Computed values

1. aluminum (space group Fm3̄m), substitutional Ni atom: PBEsol on r²SCAN geometries (remark: not checked against measurements) solution energy of Ni relative to bulk Ni -0.81 eV
2. Mo₃Al (space group Pm3̄n), Mn dopant on an Al site: optB86b-vdW on r²SCAN geometries (remark: not checked against measurements) solution energy of Mn relative to bulk Mn and bulk Al 1.37 eV
3. tantalum disilicide (space group P6₂22), Sc dopant on a Si site, chemical potentials bounded by the elemental phases or spontaneous vacancy formation, competing compounds not considered: optB86b-vdW on r²SCAN geometries (remark: not checked against measurements) solution energy of Sc under Ta-rich conditions, relative to bulk Sc 0.48 eV, solution energy of Sc under Si-rich conditions, relative to bulk Sc 1.16 eV
4. tungsten mononitride (space group Pm3̄m), one B atom captured by the W monovacancy, B–N coordination number 3, E_f(V_W) included, reference states: rhombohedral α-B and elemental W: r²SCAN+rVV10 on rescaled r²SCAN geometries (remark: not checked against measurements) E_sol (no ZPE) 3.07 eV
5. zirconium nitride (space group Fm3̄m), Rh dopant on a Zr site, chemical potentials bounded by the elemental phases or spontaneous vacancy formation, competing compounds not considered: optB86b-vdW on r²SCAN geometries (remark: not checked against measurements) solution energy of Rh under Zr-rich conditions, relative to bulk Rh 4.24 eV, solution energy of Rh under N-rich conditions, relative to bulk Rh 1.43 eV
6. ScAl (space group Pm-3m), La on Sc's site, rich limits set by the pure elements or spontaneous vacancies, ignoring other compounds: PBEsol on r²SCAN geometries (remark: not checked against measurements; may not be converged with the cell's size) solution energy of La under Sc-rich conditions, relative to bulk La 0.90 eV, solution energy of La under Al-rich conditions, relative to bulk La -0.04 eV
7. added Rh atom in a-GeO₂, for q = 0, averaged over cells with only the lowest-energy site of each counted: r²SCAN+rVV10 on r²SCAN geometries (remark: not checked against measurements; a learned potential made the glass) solution energy referenced to bulk Rh 2.16 eV, solution energy relative to a free Rh atom -3.63 eV
8. dinickel silicide (space group Pnma), Na dopant on a Ni site, most favorable crystallographically distinct site, rich conditions limited only by the pure elements or spontaneous vacancies, no other intermetallics or compounds included: PBEsol on r²SCAN geometries (remark: not checked against measurements) solution energy of Na under Ni-rich conditions, relative to bulk Na 2.89 eV, solution energy of Na under Si-rich conditions, relative to bulk Na 1.95 eV
9. ditantalum nitride (space group P3̄1m), Zn dopant on a N site, most favorable crystallographically distinct site, rich conditions limited only by the pure elements or spontaneous vacancies, no other intermetallics or compounds included: PBEsol on r²SCAN geometries (remark: not checked against measurements) solution energy of Zn under Ta-rich conditions, relative to bulk Zn 3.78 eV, solution energy of Zn under N-rich conditions, relative to bulk Zn 6.95 eV
10. TaN (space group P-62m), Ag on N's site: PBEsol on r²SCAN geometries (remark: not checked against measurements; may not be converged with the cell's size) Ag impurity formation energy, referenced to bulk Ag and N₂ 10.17 eV
11. organosilicate glass (SiCOH) with one methyl group to each Si (modelled as Si22C22O33H66), one NO molecule, at one cell's lowest site, centred 2.72 Å from the nearest atom of the undisturbed glass, closest contact O to H 2.57 Å: PBE0-D3(BJ) on r²SCAN+rVV10 geometries (remark: not checked against measurements; the glass is a bond-switching model; the search can miss sites where the gas takes an electron or reacts) binding energy of the dissolved species in the host (free gas as zero, negative if bound) -0.20 eV
12. AuAl2 (space group Fm-3m), Zn on Au's site, rich limits set by the pure elements or spontaneous vacancies, ignoring other compounds: DFT-r2SCAN (remark: not checked against measurements) solution energy of Zn under Au-rich conditions, relative to bulk Zn 1.43 eV, solution energy of Zn under Al-rich conditions, relative to bulk Zn -0.02 eV
13. added Ti atom in a-In₂O₃, q = +4 e, Fermi level in mid-gap, arithmetic mean over the global-minimum sites of the cells: HSE06 on r²SCAN geometries (remark: not checked against measurements; a learned potential made the glass) solution energy relative to a free Ti atom -14.69 eV
14. added Mg atom in a-Ta₄N₅, largest-void insertion with ionic relaxation, mean of the per-site values: RPBE on r²SCAN geometries (remark: not checked against measurements; a learned potential made the glass; the glass settled further at some sites; an estimate, as the glass settled further at some sites) solution energy referenced to bulk Mg 0.13 eV
15. rhodium silicide (space group Pnma), S interstitial defect, minimum-energy S site, neighbors: 1 Si and 3 Rh, Si dislodged from host lattice sites, H₂S precursor giving off H₂: DFT-r2SCAN (remark: not checked against measurements) E_sol (no ZPE) 3.84 eV, solution energy E_sol including zero-point energy 3.79 eV
16. added Ti atom in a-Si₂N₂O, q = +1 e, Fermi level in mid-gap, arithmetic mean over the global-minimum sites of the cells: r²SCAN+rVV10 on r²SCAN geometries (remark: not checked against measurements; a learned potential made the glass; the guest binds to a flaw of the glass in some cells; the glass settled further in some cells) solution energy referenced to bulk Ti -0.92 eV, solution energy relative to a free Ti atom -5.80 eV
17. added Mo atom in a-ZrO₂, q = +5 e, Fermi level in mid-gap, arithmetic mean over the global-minimum sites of the cells: PBEsol on r²SCAN geometries (remark: not checked against measurements; a learned potential made the glass) solution energy referenced to bulk Mo -0.21 eV, solution energy relative to a free Mo atom -7.33 eV
18. niobium trialuminide (space group I4/mmm), Cu dopant on a Nb site: PBEsol on r²SCAN geometries (remark: not checked against measurements) solution energy of Cu relative to bulk Cu and bulk Nb 2.24 eV
19. zirconium disilicide (space group Cmcm), Rh dopant on a Si site, most stable of the symmetry-inequivalent sites: RPBE on r²SCAN geometries (remark: not checked against measurements) solution energy of Rh relative to bulk Rh and bulk Si -0.45 eV
20. NbB2 (space group P6/mmm), O trapped at a vacancy of Nb, O next to 2 B, including the vacancy's formation, O taken from H2O with release of H2, removed Nb referred to the pure element: PBEsol on rescaled r²SCAN geometries (remark: not checked against measurements; the real crystal is probably full of vacancies, unlike this ideal one) E_sol (no ZPE) 4.83 eV, heat of solution with the ZPE correction calculated in r2SCAN 4.65 eV
21. nickel disilicide (space group Fm3̄m), Ca dopant on a Si site: DFT-r2SCAN (remark: not checked against measurements) solution energy of Ca relative to bulk Ca and bulk Si 1.24 eV
22. an extra La atom in amorphous MgAl2O4, charge +1, Fermi level at mid-gap, mean over cells' lowest sites: PBEsol on r²SCAN geometries (remark: not checked against measurements; a learned potential made the glass; charge or spin leaves the guest in some cells) solution energy referenced to bulk La -1.18 eV, solution energy relative to a free La atom -5.93 eV
23. added Ni atom in a-As₂Se₃, q = +3 e, Fermi level in mid-gap, arithmetic mean over the global-minimum sites of the cells: HSE06 on r²SCAN geometries (remark: not checked against measurements; a learned potential made the glass; charge or spin leaves the guest in some cells; an electronic state is unsure; the guest binds to a flaw of the glass in some cells) solution energy relative to a free Ni atom -2.09 eV
24. RuTi (space group Pm3̄m), Os dopant on a Ru site, chemical potentials bounded by the elemental phases or spontaneous vacancy formation, competing compounds not considered: PBEsol on r²SCAN geometries (remark: not checked against measurements) solution energy of Os under Ru-rich conditions, relative to bulk Os 0.10 eV, solution energy of Os under Ti-rich conditions, relative to bulk Os -1.41 eV